Calculations on the (100) surface of NiSi64 in P-43m (ending in 8 Si over 8 Si, 8 Si, 8 Si, 8 Si, 8 Si and 8 Si, from the bulk band edges) with DFT-r2SCAN yield a valence band maximum below the vacuum level of 5.2 eV.